Relaxed structures from a DFT study of these cases:
- an O vacancy with 2 N in place of 2 O beside it near the interface of orthorhombic Hf0.5Zr0.5O2(100) on amorphous SiO2
- an O vacancy near the interface of orthorhombic Hf0.5Zr0.5O2(100) on amorphous SiO2

They can include metastable forms and reference structures, such as a clean host or a free molecule. Learned potentials proposed many of the starting structures, and made any amorphous part.

A periodic cell (Hf25N2O171Si37Zr25, charge +2), relaxed in r2SCAN:
260
Lattice="11.3069 0 0 0.0483 11.343 0 0 0 25.8547" pbc="T T T"
O 6.679 1.058 0.145
O 2.833 5.983 0.174
O 4.902 7.63 0.232
O 9.255 1.874 0.284
O 0.278 6.75 0.32
O 7.217 8.822 0.256
O 4.825 4.09 0.397
O 2.395 10.889 0.35
Zr 2.386 1.817 0.92
Zr 9.063 4.109 0.915
Hf 1.04 4.928 0.86
Hf 3.508 9.268 1.018
Zr 11.25 8.6 1.151
Zr 6.783 10.681 1.246
Hf 5.875 2.759 1.343
Zr 4.605 5.813 1.287
Hf 10.43 0.594 1.399
Hf 8.193 7.389 1.386
O 8.754 10.72 1.725
O 4.212 1.58 1.77
O 10.87 3.686 1.802
O 6.552 6.186 1.855
O 1.812 8.434 1.869
O 0.891 1.089 2.44
O 7.649 3.32 2.418
O 1.99 3.416 2.41
O 5.287 10.089 2.408
O 9.874 7.925 2.541
O 8.855 5.604 2.577
O 6.452 1.021 2.731
O 3.198 5.595 2.691
O 4.112 7.934 2.672
O 11.005 10.225 2.664
O 5.25 4.014 3.005
O 0.67 6.124 2.952
O 7.442 8.652 2.981
O 2.967 10.733 3.036
O 9.749 1.606 3.094
Zr 4.561 0.508 3.6
Zr 0.221 2.853 3.578
Zr 7.014 5.116 3.631
Zr 2.363 7.324 3.596
Zr 9.221 9.699 3.687
Hf 7.913 1.814 3.989
Hf 3.383 4.077 4.005
Hf 10.264 6.303 3.986
Hf 5.599 8.592 3.958
Hf 1.213 10.883 3.961
O 3.443 1.982 4.458
O 10.282 4.236 4.5
O 5.781 6.531 4.487
O 1.206 8.797 4.512
O 8.041 11.099 4.516
O 0.47 1.285 5.027
O 9.524 8.097 5.046
O 5.012 10.343 5.048
O 7.256 3.558 5.059
O 2.704 5.821 5.143
O 1.629 3.563 5.227
O 8.418 5.838 5.226
O 6.13 1.304 5.321
O 3.915 8.082 5.315
O 10.662 10.388 5.259
O 4.637 4.261 5.717
O 0.121 6.524 5.728
O 6.911 8.824 5.699
O 2.418 11.077 5.733
O 9.124 2.018 5.754
Zr 11.317 8.638 6.246
Zr 2.261 1.802 6.258
Zr 9.074 4.087 6.262
Zr 4.535 6.333 6.278
Zr 6.816 10.9 6.266
Hf 10.325 0.635 6.583
Hf 5.832 2.888 6.638
Hf 1.318 5.149 6.635
Hf 8.07 7.433 6.575
Hf 3.604 9.69 6.621
O 4.093 1.758 7.189
O 10.91 3.981 7.156
O 6.375 6.258 7.152
O 1.87 8.566 7.155
O 8.641 10.845 7.156
O 0.774 1.152 7.62
O 9.817 7.975 7.641
O 7.598 3.436 7.727
O 3.091 5.675 7.735
O 5.363 10.259 7.702
O 8.729 5.693 7.85
O 10.993 10.215 7.833
O 1.948 3.408 7.943
O 6.481 1.198 7.962
O 4.215 8.013 7.974
O 9.732 1.732 8.431
O 5.207 3.992 8.414
O 0.696 6.311 8.35
O 7.452 8.589 8.378
O 3.003 10.851 8.38
Zr 4.704 0.67 8.919
Zr 0.12 2.931 8.94
Zr 6.939 5.193 8.896
Zr 2.392 7.473 8.864
Zr 9.16 9.775 8.887
Hf 1.135 10.914 9.124
Hf 10.131 6.464 9.171
Hf 7.915 1.919 9.33
Hf 3.359 4.066 9.311
Hf 5.667 8.761 9.305
O 1.205 8.851 9.748
O 10.247 4.379 9.772
O 5.773 6.678 9.766
O 8.027 11.217 9.871
O 3.527 2.019 9.961
O 0.568 1.312 10.175
O 9.536 8.183 10.24
O 2.709 5.877 10.328
O 7.337 3.692 10.431
O 5.001 10.511 10.353
O 10.616 10.505 10.4
O 8.326 5.997 10.46
O 6.169 1.492 10.645
O 1.645 3.63 10.679
O 3.886 8.23 10.719
O 4.729 4.311 11.008
O 11.205 6.504 10.982
O 2.156 10.993 11.011
O 9.251 2.228 11.138
O 6.88 8.958 11.089
Zr 4.543 6.312 11.35
Zr 11.292 8.658 11.435
Zr 2.172 1.697 11.465
Zr 9.121 4.311 11.48
Zr 6.802 11.004 11.672
Hf 10.184 0.538 11.802
Hf 8.043 7.543 11.949
Hf 1.375 5.64 11.969
Hf 3.482 9.831 11.953
Hf 5.995 3.014 12.09
O 6.123 6.444 12.55
N 1.409 7.685 12.53
O 8.524 11.243 12.532
O 0.402 1.745 12.701
O 10.968 4.323 12.669
O 9.635 8.392 12.798
O 3.368 0.701 12.928
O 8.756 5.805 12.998
O 3.273 6.026 13.016
O 6.02 1.187 13.119
O 10.982 10.393 13.084
O 7.626 3.673 13.242
N 2.209 8.734 13.211
O 5.101 10.257 13.168
O 4.481 3.27 13.42
Si 0.358 3.14 13.522
O 1.906 3.753 13.473
Si 4.742 0.426 13.792
O 7.281 8.142 13.82
Si 10.168 9.329 14.027
Si 6.236 7.002 14.129
Si 8.077 4.951 14.224
Si 3.29 3.611 14.431
Si 3.444 6.412 14.621
O 4.78 7.322 14.74
O 11.298 8.435 14.76
O 11.062 2.816 14.934
O 6.792 5.681 14.892
Si 1.59 8.567 14.868
O 9.108 9.675 15.179
O 3.526 4.951 15.288
O 2.206 7.137 15.323
O 4.636 0.613 15.396
O 2.858 2.43 15.447
O 9.127 4.85 15.436
O 0.373 0.37 15.903
O 1.812 9.614 16.102
Si 11.064 1.819 16.217
Si 4.055 1.814 16.368
O 5.099 3.057 16.497
O 9.502 7.327 16.45
O 9.518 1.592 16.61
Si 9.258 8.931 16.641
Si 9.525 5.741 16.765
Si 0.671 10.463 16.928
O 7.504 3.071 17.309
O 10.924 5.083 17.255
O 10.611 9.617 17.255
O 0.559 2.614 17.369
O 7.883 9.166 17.49
Si 6.031 3.535 17.744
O 3.591 1.401 17.856
Si 8.698 2.17 17.88
O 8.566 5.495 18.01
Si 11.127 3.783 18.224
O 6.049 5.112 18.156
O 1.137 11.09 18.35
O 8.056 0.949 18.709
O 9.734 3.096 18.731
Si 7.162 8.896 18.95
O 5.539 2.67 19.014
Si 7.325 5.769 18.975
O 5.545 9.035 19.213
Si 4.213 1.8 19.328
O 7.375 7.34 19.284
O 0.735 4.189 19.458
O 1.306 6.811 19.692
Si 0.45 10.854 19.817
O 10.216 11.278 19.78
Si 8.581 0.044 19.945
O 7.909 9.936 19.948
O 0.55 9.274 20.038
O 4.634 0.445 20.073
O 3.289 2.622 20.389
O 7.487 5.02 20.39
Si 1.209 5.367 20.424
O 3.108 8.673 20.364
Si 1.576 8.164 20.551
Si 4.714 8.739 20.602
O 1.103 0.327 21.021
O 2.688 5.078 20.976
O 5.13 4.255 21.2
O 8.252 0.833 21.3
O 5.195 7.379 21.348
Si 3.607 3.852 21.435
Si 4.713 0.111 21.663
Si 6.629 4.552 21.676
O 0.2 5.475 21.69
O 5.075 9.882 21.695
O 1.12 7.891 22.091
O 7.324 3.204 22.215
O 3.321 0.4 22.387
O 5.851 1.005 22.377
Si 7.35 1.604 22.367
Si 1.73 0.594 22.483
O 6.508 5.7 22.823
Si 0.453 6.598 22.831
Si 5.466 6.945 22.889
O 3.41 3.613 23.032
O 1.408 2.078 23.065
O 1.226 10.899 23.622
O 4.086 6.611 23.663
O 10.391 6.783 23.666
O 8.083 1.343 23.793
O 6.16 8.149 23.753
O 1.587 6.163 23.887
Si 2.489 2.795 24.082
Si 2.816 6.899 24.657
O 3.27 1.687 24.952
O 2.634 8.434 25.146
Si 10.144 6.436 25.243
Si 5.845 8.642 25.239
Si 1.104 11.087 25.208
Si 7.884 1.885 25.267
O 1.829 3.55 25.425
O 10.628 4.773 25.472
O 7.391 3.391 25.622
O 5.17 10.073 25.613
O 0.554 1.208 25.751
O 8.596 5.893 25.805
O 9.637 7.982 25.838
O 11.146 10.261 25.845

A periodic cell (Hf25N2O171Si37Zr25, charge +2), relaxed in r2SCAN:
260
Lattice="11.3069 0 0 0.0483 11.343 0 0 0 25.8547" pbc="T T T"
O 6.694 1.053 0.149
O 2.841 5.976 0.174
O 4.916 7.623 0.218
O 9.268 1.868 0.28
O 0.288 6.743 0.326
O 7.229 8.813 0.251
O 2.406 10.882 0.338
O 4.836 4.081 0.402
Zr 2.4 1.81 0.912
Zr 9.077 4.099 0.92
Hf 1.053 4.922 0.864
Hf 3.521 9.262 1.005
Zr 11.265 8.596 1.15
Zr 6.8 10.673 1.243
Hf 5.891 2.754 1.348
Zr 4.622 5.811 1.279
Hf 10.446 0.588 1.395
Hf 8.206 7.385 1.391
O 8.771 10.713 1.726
O 4.226 1.573 1.767
O 10.883 3.681 1.809
O 6.566 6.181 1.861
O 1.829 8.431 1.868
O 0.908 1.082 2.434
O 7.668 3.312 2.423
O 2.007 3.41 2.412
O 5.303 10.086 2.405
O 9.892 7.917 2.541
O 8.867 5.599 2.592
O 6.469 1.014 2.739
O 3.222 5.589 2.687
O 4.138 7.926 2.653
O 11.022 10.221 2.665
O 5.272 4.005 3.011
O 0.689 6.114 2.952
O 7.46 8.655 2.979
O 2.985 10.729 3.032
O 9.766 1.599 3.094
Zr 4.575 0.503 3.597
Zr 0.238 2.845 3.581
Zr 7.032 5.106 3.635
Zr 2.388 7.322 3.59
Zr 9.242 9.69 3.687
Hf 5.617 8.592 3.947
Hf 7.935 1.805 3.994
Hf 3.403 4.072 4.005
Hf 10.289 6.29 3.991
Hf 1.233 10.877 3.96
O 3.47 1.981 4.466
O 10.306 4.228 4.516
O 5.81 6.535 4.489
O 1.223 8.792 4.51
O 8.071 11.092 4.532
O 0.489 1.275 5.022
O 9.541 8.084 5.038
O 5.045 10.339 5.045
O 7.28 3.548 5.061
O 2.728 5.811 5.132
O 1.645 3.557 5.227
O 6.155 1.296 5.336
O 8.441 5.823 5.254
O 3.909 8.088 5.27
O 10.679 10.376 5.267
O 4.669 4.254 5.717
O 0.156 6.521 5.726
O 6.929 8.813 5.712
O 2.454 11.079 5.723
O 9.149 2.012 5.757
Zr 11.336 8.625 6.242
Zr 2.28 1.797 6.26
Zr 9.088 4.078 6.284
Zr 4.554 6.347 6.256
Zr 6.846 10.892 6.278
Hf 10.335 0.618 6.59
Hf 5.859 2.885 6.636
Hf 1.344 5.135 6.637
Hf 8.092 7.422 6.583
Hf 3.644 9.691 6.602
O 4.113 1.769 7.22
O 10.918 4.003 7.194
O 6.395 6.253 7.168
O 1.888 8.605 7.171
O 8.657 10.833 7.194
O 0.789 1.126 7.601
O 9.838 7.961 7.618
O 7.609 3.449 7.733
O 3.116 5.664 7.694
O 5.387 10.251 7.71
O 1.969 3.387 7.923
O 8.761 5.699 7.916
O 4.277 7.976 7.869
O 11.011 10.191 7.852
O 6.512 1.168 7.978
O 9.74 1.768 8.41
O 5.247 3.983 8.419
O 0.717 6.325 8.352
O 7.481 8.563 8.412
O 3.04 10.828 8.382
Zr 2.449 7.468 8.817
Zr 4.716 0.661 8.937
Zr 0.15 2.881 8.914
Zr 6.918 5.26 8.934
Zr 9.208 9.719 8.907
Hf 1.181 10.84 9.135
Hf 10.184 6.471 9.2
Hf 7.912 1.947 9.324
Hf 3.447 4.028 9.294
Hf 5.664 8.727 9.298
O 1.22 8.77 9.824
O 10.458 4.467 9.938
O 5.719 6.676 9.86
O 3.53 1.966 10.026
O 8.239 11.271 10.02
O 0.583 1.23 10.12
O 2.673 5.816 10.21
O 9.668 8.153 10.192
O 7.314 3.728 10.418
O 10.682 10.393 10.421
O 5.027 10.502 10.377
O 8.35 6.008 10.487
O 3.814 8.271 10.466
O 6.188 1.505 10.622
O 1.603 3.493 10.559
O 4.621 4.332 11.023
O 2.159 10.902 11.04
O 9.234 2.256 11.067
O 6.858 8.962 11.108
O 0.098 6.652 11.221
Zr 2.142 1.541 11.505
Zr 9.065 4.303 11.49
Zr 4.265 6.468 11.452
Zr 0.07 8.714 11.522
Hf 9.988 0.471 11.685
Hf 1.234 5.12 11.673
Zr 6.776 11.051 11.704
Hf 7.869 7.47 12.01
Hf 3.601 9.754 12.009
Hf 5.928 3.096 12.078
O 0.224 1.551 12.628
O 5.961 6.242 12.567
O 9.433 8.501 12.649
O 10.923 4.145 12.663
O 8.455 11.251 12.681
O 2.74 5.738 12.807
O 3.369 0.606 12.968
O 8.767 5.772 13.021
N 1.963 8.711 13.013
O 10.913 10.374 13.035
O 5.987 1.275 13.083
N 3.35 8.028 13.103
O 1.891 3.293 13.249
O 7.678 3.619 13.2
O 5.252 10.322 13.185
Si 0.287 2.91 13.477
O 4.478 3.312 13.465
Si 4.777 0.461 13.813
O 7.134 7.922 13.868
Si 9.964 9.368 13.924
Si 8.124 4.863 14.234
Si 6.11 6.737 14.176
Si 3.185 6.524 14.341
Si 3.173 3.584 14.356
O 11.094 8.35 14.505
Si 1.37 8.576 14.703
O 11.055 2.778 14.931
O 6.804 5.476 14.915
O 4.698 6.912 14.864
O 3.091 5 15.05
O 8.968 9.666 15.138
O 1.986 7.182 15.188
O 4.683 0.696 15.409
O 2.814 2.428 15.438
O 9.184 4.804 15.44
O 0.253 0.382 15.91
O 1.594 9.607 15.944
Si 10.986 1.833 16.245
Si 4.03 1.883 16.362
O 9.448 7.318 16.393
O 5.002 3.183 16.507
O 9.431 1.655 16.611
Si 9.151 8.908 16.595
Si 9.509 5.743 16.758
Si 0.552 10.447 16.882
O 10.494 9.607 17.204
O 7.431 3.128 17.301
O 10.901 5.121 17.306
O 0.488 2.619 17.394
O 7.788 9.132 17.456
Si 5.965 3.618 17.742
O 3.579 1.43 17.847
Si 8.621 2.232 17.887
O 8.514 5.53 17.981
O 6.001 5.184 18.182
Si 11.08 3.802 18.25
O 1.083 11.019 18.306
O 7.996 1.005 18.719
O 9.666 3.144 18.741
Si 7.111 8.9 18.941
O 5.501 2.728 19.007
Si 7.302 5.802 18.983
O 5.496 9.019 19.202
Si 4.2 1.826 19.318
O 7.374 7.365 19.333
O 0.702 4.171 19.486
O 1.262 6.805 19.698
O 10.179 11.29 19.727
Si 0.407 10.839 19.791
Si 8.544 0.07 19.92
O 7.86 9.97 19.902
O 4.65 0.475 20.055
O 0.491 9.264 20.051
O 3.268 2.627 20.39
O 7.476 5.017 20.379
Si 1.187 5.361 20.432
O 3.063 8.674 20.359
Si 1.533 8.16 20.551
Si 4.67 8.735 20.594
O 1.067 0.318 20.994
O 2.674 5.086 20.969
O 5.113 4.262 21.209
O 8.246 0.827 21.302
O 5.158 7.381 21.346
Si 3.59 3.858 21.432
Si 4.702 0.121 21.641
Si 6.62 4.552 21.667
O 0.191 5.463 21.708
O 5.039 9.887 21.674
O 1.099 7.888 22.097
O 7.307 3.2 22.205
O 3.299 0.417 22.345
O 5.843 0.992 22.38
Si 7.339 1.601 22.364
Si 1.707 0.592 22.453
O 6.51 5.708 22.808
Si 0.446 6.592 22.84
Si 5.46 6.946 22.879
O 3.385 3.615 23.027
O 1.386 2.073 23.053
O 1.226 10.896 23.606
O 4.09 6.6 23.665
O 10.386 6.776 23.676
O 6.158 8.153 23.738
O 8.079 1.348 23.788
O 1.586 6.161 23.89
Si 2.471 2.785 24.07
Si 2.82 6.89 24.655
O 3.259 1.676 24.934
O 2.642 8.426 25.143
Si 5.859 8.638 25.229
Si 1.115 11.082 25.195
Si 7.894 1.882 25.266
Si 10.151 6.429 25.252
O 1.829 3.54 25.424
O 10.638 4.766 25.478
O 7.402 3.387 25.629
O 5.184 10.068 25.61
O 0.564 1.201 25.745
O 8.607 5.886 25.817
O 9.647 7.977 25.844
O 11.16 10.255 25.84

A periodic cell (Hf25N2O171Si37Zr25, charge +1, net moment 1 μB), relaxed in r2SCAN:
260
Lattice="11.3069 0 0 0.0483 11.343 0 0 0 25.8547" pbc="T T T"
O 9.665 7.988 0.001
O 6.719 1.059 0.13
O 2.854 5.989 0.172
O 4.929 7.635 0.226
O 9.291 1.88 0.284
O 0.309 6.757 0.325
O 7.245 8.822 0.251
O 2.428 10.901 0.344
O 4.856 4.096 0.396
Zr 2.414 1.82 0.918
Zr 9.097 4.112 0.928
Hf 1.071 4.937 0.886
Hf 3.544 9.293 1.045
Zr 11.287 8.603 1.162
Zr 6.824 10.687 1.244
Hf 5.906 2.764 1.341
Zr 4.636 5.823 1.285
Hf 10.464 0.594 1.399
Hf 8.222 7.394 1.399
O 8.793 10.719 1.719
O 4.247 1.577 1.755
O 10.902 3.686 1.809
O 6.582 6.189 1.863
O 1.85 8.436 1.875
O 0.93 1.083 2.43
O 7.684 3.318 2.419
O 2.023 3.412 2.407
O 5.323 10.084 2.4
O 9.913 7.921 2.548
O 8.887 5.604 2.586
O 6.491 1.014 2.717
O 3.232 5.586 2.682
O 4.155 7.922 2.658
O 11.036 10.227 2.671
O 0.705 6.113 2.943
O 5.289 4.007 3.003
O 7.481 8.663 2.974
O 3.007 10.72 3.011
O 9.785 1.606 3.086
Zr 4.601 0.509 3.601
Zr 0.26 2.842 3.587
Zr 7.052 5.11 3.641
Zr 2.411 7.322 3.604
Zr 9.265 9.691 3.7
Hf 7.951 1.812 3.988
Hf 3.422 4.068 4.008
Hf 10.308 6.294 3.997
Hf 5.64 8.592 3.955
Hf 1.257 10.876 3.963
O 3.475 1.976 4.442
O 10.327 4.228 4.509
O 5.828 6.532 4.489
O 1.241 8.792 4.508
O 8.093 11.101 4.521
O 0.504 1.272 5.013
O 9.563 8.087 5.04
O 5.061 10.337 5.037
O 7.296 3.548 5.06
O 2.745 5.807 5.128
O 1.664 3.553 5.222
O 8.46 5.821 5.236
O 6.155 1.302 5.286
O 3.924 8.079 5.263
O 10.705 10.376 5.28
O 9.161 2.005 5.742
O 4.683 4.248 5.71
O 0.179 6.524 5.72
O 6.954 8.815 5.682
O 2.478 11.073 5.7
Zr 2.286 1.787 6.269
Zr 9.115 4.072 6.278
Zr 4.567 6.341 6.266
Zr 0.05 8.631 6.26
Zr 6.869 10.908 6.27
Hf 10.338 0.616 6.619
Hf 5.872 2.87 6.631
Hf 1.359 5.129 6.639
Hf 8.115 7.434 6.58
Hf 3.654 9.685 6.605
O 4.135 1.77 7.191
O 10.934 4.01 7.179
O 6.414 6.247 7.173
O 1.903 8.593 7.174
O 8.678 10.805 7.193
O 0.806 1.111 7.59
O 9.875 7.952 7.616
O 7.62 3.461 7.744
O 3.13 5.648 7.692
O 5.417 10.234 7.686
O 6.557 1.161 7.883
O 1.953 3.378 7.908
O 8.801 5.692 7.868
O 4.304 7.946 7.854
O 11.015 10.194 7.897
O 7.508 8.55 8.339
O 3.051 10.799 8.339
O 9.736 1.808 8.37
O 5.256 3.99 8.43
O 0.746 6.31 8.356
Zr 2.469 7.455 8.835
Zr 4.757 0.638 8.929
Zr 0.131 2.875 8.933
Zr 6.978 5.217 8.901
Zr 9.222 9.712 8.948
Hf 10.214 6.455 9.177
Hf 1.222 10.824 9.17
Hf 3.427 3.965 9.272
Hf 5.698 8.728 9.268
Hf 7.896 1.964 9.351
O 3.478 1.933 9.905
O 10.46 4.479 9.919
O 5.86 6.682 9.923
O 1.256 8.772 9.854
O 8.363 0.007 10.011
O 0.551 1.206 10.099
O 2.695 5.784 10.233
O 9.646 8.11 10.19
O 5.016 10.412 10.325
O 6.181 1.347 10.409
O 8.398 5.97 10.4
O 3.787 8.176 10.41
O 7.252 3.732 10.5
O 10.745 10.343 10.514
O 1.59 3.505 10.574
O 7.073 9.117 10.878
O 2.317 10.935 11.008
O 9.249 2.304 11.05
O 4.493 4.195 11.061
O 0.195 6.705 11.293
Zr 4.41 6.355 11.373
Zr 2.155 1.548 11.477
Zr 9.059 4.319 11.51
Zr 6.739 11.111 11.627
Hf 9.955 0.479 11.679
Hf 1.313 5.169 11.719
Zr 0.242 8.775 11.663
Hf 8.1 7.58 11.757
Hf 3.662 9.543 12.023
Hf 5.883 3.505 12.387
O 0.219 1.609 12.579
O 10.931 4.212 12.628
O 5.906 5.619 12.624
O 9.542 8.595 12.622
O 8.373 11.342 12.651
O 8.857 5.942 12.919
O 2.763 5.971 12.928
N 4.683 7.858 12.863
O 3.338 1.047 13.047
O 5.965 1.525 12.995
N 1.953 9.022 13.014
O 5.153 10.567 13.088
O 10.83 10.56 13.165
O 1.862 3.369 13.261
O 7.784 3.81 13.338
O 6.969 7.93 13.344
Si 0.253 2.956 13.429
Si 4.764 0.709 13.74
O 4.432 3.536 13.773
Si 5.852 6.828 13.871
Si 9.982 9.429 13.954
Si 8.171 5.187 14.22
Si 3.009 3.505 14.491
O 11.152 8.423 14.494
Si 3.056 6.245 14.578
Si 1.447 8.726 14.633
O 11.035 2.854 14.896
O 6.94 5.973 14.861
O 4.593 6.513 14.911
O 8.905 9.609 15.125
O 2.097 7.357 15.169
O 2.595 4.854 15.251
O 4.781 0.819 15.37
O 9.233 5.015 15.422
O 2.738 2.314 15.54
O 0.257 0.48 15.894
O 1.604 9.708 15.939
Si 10.963 1.919 16.21
Si 4.048 1.876 16.398
O 9.537 7.427 16.537
O 9.407 1.733 16.573
O 4.902 3.259 16.59
Si 9.148 8.991 16.63
Si 9.524 5.841 16.799
Si 0.56 10.549 16.86
O 10.467 9.77 17.183
O 7.386 3.162 17.287
O 0.453 2.691 17.378
O 10.892 5.192 17.373
O 7.777 9.206 17.484
Si 5.936 3.664 17.773
O 3.666 1.363 17.884
Si 8.594 2.276 17.858
O 8.481 5.567 17.974
O 5.977 5.223 18.228
Si 11.048 3.844 18.268
O 1.084 11.102 18.3
O 8.009 1.022 18.685
O 9.628 3.182 18.735
O 5.534 2.751 19.046
Si 7.293 5.845 18.998
Si 7.108 8.947 18.963
O 5.492 9.056 19.23
Si 4.253 1.819 19.349
O 7.378 7.409 19.347
O 0.668 4.171 19.521
O 1.26 6.811 19.703
Si 0.416 10.872 19.778
O 10.185 11.319 19.754
Si 8.548 0.113 19.911
O 7.856 10.015 19.929
O 0.51 9.288 19.989
O 4.73 0.492 20.109
O 3.294 2.624 20.397
O 7.48 5.059 20.395
Si 1.177 5.369 20.443
O 3.063 8.68 20.373
Si 1.523 8.18 20.538
Si 4.667 8.75 20.617
O 1.085 0.318 21
O 2.667 5.082 20.96
O 5.11 4.301 21.214
O 8.238 0.893 21.276
Si 3.593 3.867 21.433
O 5.166 7.393 21.354
Si 4.729 0.129 21.692
Si 6.617 4.583 21.675
O 0.193 5.488 21.725
O 5.026 9.888 21.717
O 1.057 7.934 22.078
O 7.287 3.225 22.217
O 3.314 0.447 22.355
Si 7.352 1.628 22.38
Si 1.719 0.606 22.461
O 5.873 0.978 22.451
O 6.516 5.73 22.824
Si 0.445 6.631 22.844
Si 5.467 6.968 22.893
O 3.388 3.628 23.028
O 1.391 2.087 23.054
O 1.246 10.905 23.611
O 4.098 6.625 23.674
O 10.388 6.798 23.685
O 6.168 8.175 23.745
O 8.132 1.384 23.782
O 1.602 6.218 23.878
Si 2.475 2.799 24.077
Si 2.832 6.924 24.67
O 3.269 1.689 24.93
O 2.659 8.457 25.159
Si 5.869 8.652 25.24
Si 1.137 11.088 25.202
Si 7.923 1.897 25.267
Si 10.167 6.442 25.262
O 1.839 3.556 25.427
O 10.657 4.783 25.485
O 7.424 3.398 25.627
O 5.199 10.084 25.617
O 0.579 1.208 25.742
O 8.622 5.897 25.818
O 11.185 10.257 25.844
